PBEsol gives tetragonal AuGaTe2 (I-42d, tetragonal) a stiffness matrix element C44 of 27.69 GPa, a ν_H of 0.334, a longitudinal wave velocity of the polycrystalline aggregate of 3.348 km/s, a transverse elastic wave velocity in the polycrystal of 1.673 km/s and a Debye characteristic temperature from elastic data of 180.8 K.
SCAN gives B2 NiAl (Pm-3m) a mean density of states in a window of roughly ±0.2 eV centred on E_F of 0.402 states/eV per atom and a Fermi-surface average of v_F of 7.182 10⁵ m/s.
PBEsol gives B5N2As3 (Imm2) (remark: without LO-TO splitting) a highest optical phonon frequency at Γ of 945 cm^-1.
HSE06 gives tetragonal ordered Hf0.5Zr0.5Zn (P4mm, tetragonal) a formation energy per atom of -0.16 eV per atom.
DD-RSH-CAM predicts that cubic SiN2 (Pa-3, cubic) (+0.5% uniaxial strain along [110]) has a calculated band gap E_g of 7.53 eV.
HSE06+D3 predicts that monoclinic bismuth sulfide bromide (P21/m, monoclinic) (+1.6% biaxial strain in the (100) plane, other dimensions held) has an average nearest-neighbor distance ⟨d_NN⟩ of 2.735 Å, a minimum first-shell distance around S of 2.594 Å and a first-shell S bond distance (max.) of 2.747 Å.
LDA predicts that Hf4AlC2As (P-6m2) (on the lattice of Hf4SnC2As) has a mean density of states in a window of roughly ±0.2 eV centred on E_F of 0.432 states/eV per atom.
r2SCAN gives monoclinic lithium azide (C2/m, monoclinic) a volume per atom of 10.5 Å3/atom.
r2SCAN gives triclinic In2AlGaSe6 (P1, triclinic) (at 6 GPa) an a of 6.589 Å, a b lattice parameter of 6.623 Å, a unit cell dimension c of 6.649 Å, a ρ of 5.534 g cm⁻³, an average nearest-neighbor distance ⟨d_NN⟩ of 2.378 Å and a minimum first-shell distance around Al of 2.293 Å.
r2SCAN gives trigonal CdSnSe (P3m1, trigonal) a mean density of states in a window of roughly ±0.2 eV centred on E_F of 0.319 states/eV per atom and a Fermi-surface average of v_F of 7.615 10⁵ m/s.
LDA predicts that rhombohedral Hg2Ga2O5 (R3m, rhombohedral) has a volume per atom of 12.5 Å3/atom.
HSE06 gives Sc3HgGa2 (P4/mmm) a bulk modulus K of 84 GPa.
BLYP gives BaAuCu (P-6m2) a formation energy per atom of -0.59 eV per atom.
rVV10 predicts that ZrTiSnS6 (P3m1) (-1% uniaxial strain along [11-20]) (remark: doubtful: the cells may differ in a second way, such as a distortion that only some of them made, so their differences needn't come from the stated change) has an energy relative to the unstrained structure of 0.607 meV per atom.
PBEsol predicts that Fe3GaSn2 (P6/mmm) has a magnetic moment of 0.00 Bohr magnetons per atom.
HSE06 gives trigonal TaRu4CN4 (P3m1, trigonal) a calculated band gap E_g of 0.00 eV.
RPA@r2SCAN predicts that cubic HfRh3B (Pm-3m, cubic) has a formation energy per atom of -0.76 eV per atom.
PET-OMAD-S (machine-learned potential) gives hexagonal CsNaY2Se4 (P-6m2, hexagonal) a stiffness matrix element C44 of 15.55 GPa, a ν_H of 0.277, a longitudinal wave velocity of the polycrystalline aggregate of 3.681 km/s, a transverse elastic wave velocity in the polycrystal of 2.043 km/s and a Debye characteristic temperature from elastic data of 222.8 K.
PBEsol gives orthorhombic HfNb3N4 (Pmm2, orthorhombic) a mean density of states in a window of roughly ±0.2 eV centred on E_F of 0.360 states/eV per atom, a modulus of rigidity (Hill average) of 193.5 GPa, an E_Hill of 483.8 GPa, a ν_H of 0.250, a longitudinal wave velocity of the polycrystalline aggregate of 7.625 km/s and a transverse elastic wave velocity in the polycrystal of 4.401 km/s.
OFR2 gives cubic CsRbAuBr (F-43m, cubic) a calculated band gap E_g of 3.25 eV.
PBEsol predicts that orthorhombic In3AsN2 (Cmc21, orthorhombic) has a volume per atom of 18.8 Å3/atom.
vdW-DF gives ZrNb2ReS8 (P3m1) (remark: doubtful: a missing or small moment may come from starting with too little spin, or none) a magnetic moment of 0.00 Bohr magnetons per atom.
HSE06 gives tetragonal BeZn4STe4 (I-4, tetragonal) a calculated smallest valence-to-conduction band gap at the same k-point of 2.716 eV.
PET-MAD-S 1.6 (machine-learned potential) predicts that hexagonal HfMoP (P-62m, hexagonal) has a volume per atom of 15.7 Å3/atom.